First-principles data

gas-phase dissociation nPrOH → nPr + OH, parent molecule: 1-propanol by PBE0-D3(BJ)//ωB97X-D3(BJ) (remark: not checked against measurements) => bond strength (BDE, 0 K) 3.85 eV
gas-phase dissociation HCOOMe → CH2OCHO + H, parent molecule: methyl formate by B2GP-PLYP-D3(BJ)//ωB97X-D3(BJ) (remark: not checked against measurements) => bond strength (BDE, 0 K) 4.13 eV
gas-phase dissociation NbO(OMe) → Nb(OMe) + O by CCSD(T)//ωB97X-D3(BJ) (remark: not checked against measurements; some of this molecule's thresholds have a large triples correction) => bond strength (BDE, 0 K) 7.66 eV
gas-phase dissociation RuMeCl2 → RuCl2 + CH3 by r²SCAN-D4//ωB97X-D3(BJ) (remark: not checked against measurements) => bond strength (BDE, 0 K) 1.95 eV